| crystal | symmetry | case | functional | remark | surface energy [J/m2] |
|---|---|---|---|---|---|
| InGa$_{4}$P$_{2}$Sb$_{3}$(11$\bar{2}$0) surface | R3m, rhombohedral | film thickness 6.3 Å | r2SCAN | - | 0.60 |
| Rb$_{2}$Te$_{5}$(001) surface | C2/m, monoclinic | film thickness 15.3 Å | PET-MAD-S 1.6 (machine-learned potential) | - | 0.18 |
| Ta$_{2}$NbRu$_{2}$Cu(110) surface | P4mm, tetragonal | film thickness 8.5 Å | BEEF-vdW | doubtful: it includes the strain energy of another functional's geometry | 2.18 |
| AgInSn(11$\bar{2}$0) surface | R3m, rhombohedral | film thickness 6.7 Å | r2SCAN | - | 0.31 |
| Nb$_{3}$PdS$_{6}$(11$\bar{2}$0) surface | R$\bar{3}$, rhombohedral | film thickness 5.8 Å | PET-OMAD-S (machine-learned potential) | - | 0.59 |
| BaMgO$_{2}$(100) surface | P4/nmm, tetragonal | film thickness 5.9 Å | r2SCAN | - | 1.06 |
| LaPdGeP(100) surface | P4/nmm, tetragonal | film thickness 12.5 Å | r2SCAN+SOC | doubtful: it includes the strain energy of another functional's geometry | 1.21 |
| Ni$_{3}$Ga$_{2}$Al(110) surface | P4/mmm, tetragonal | film thickness 8.1 Å | MACE-MPA-0 (machine-learned potential) | - | 1.13 |
| NiCu(001) surface | C2/m, monoclinic | film thickness 12.7 Å | PET-OMat-S (machine-learned potential) | - | 1.96 |
| Zr$_{4}$CoPt(101) surface | P4/mcc, tetragonal | film thickness 8.3 Å | r2SCAN | - | 1.83 |
| LaIrIn2 | Cmcm | (001) surface, 12.2 Å film | HSE06 | doubtful: it includes the strain energy of another functional's geometry | 1.16 |
| LiNbO3-type magnesium metastannate(11$\bar{2}$0) surface | - | film thickness 5.3 Å | rigid-ion Morse (force field) | - | 1.90 |
| NbRu$_{3}$Co$_{2}$Al$_{4}$(110) surface | P4mm, tetragonal | film thickness 4.2 Å | MACE-MPA-0 (machine-learned potential) | - | 2.02 |
| Ti2FeAl3 | P63/mmc | (10-10) surface, 13.1 Å film | MACE-MPA-0 (machine-learned potential) | - | 1.61 |
| PtPd$_{8}$Sn$_{2}$(001) surface | Immm, orthorhombic | film thickness 5.9 Å | LDA | doubtful: it includes the strain energy of another functional's geometry | 1.85 |
| Nb$_{2}$Ir$_{2}$In(101) surface | P4/mbm, tetragonal | film thickness 9.6 Å | r2SCAN+D3(BJ)-ATM | - | 2.48 |